Simulation summary

tetragonal WS3 [P-42_1m] / PBEsol / volume 25.0 Å³ per atom